| Crystal | Space group | Functional | Remark | Result |
|---|---|---|---|---|
| Ga2Mn | P6/mmm | r2SCAN meta-GGA | doubtful | unit-cell parameter c 3.007 angstrom |
| Al5As5GaP | P3m1 | r2SCAN meta-GGA | - | lowest q = 0 optical phonon frequency ν_opt (minus sign if imaginary) 45.02 cm-1; average high-frequency dielectric constant 8.490; n∞ (orientational average) 2.914 |